RuSi (ruthenium monosilicide) (Pm3̄m), relaxed [111] tensile loading at a fixed hydrostatic pressure of 4 GPa, with the pressurized crystal as the stress and strain reference by r2SCAN (remark: past the first instability in r2SCAN) → Ru-Si bond length (most elongated bond of this type) under a tensile strain of 25% 3.139 Å, Ru-Si bond length (most elongated bond of this type) under a tensile strain of 27.5% 3.202 Å, Ru-Si bond length (most elongated bond of this type) under a tensile strain of 30% 3.265 Å, Ru-Si bond length (most elongated bond of this type) under a tensile strain of 32.5% 3.327 Å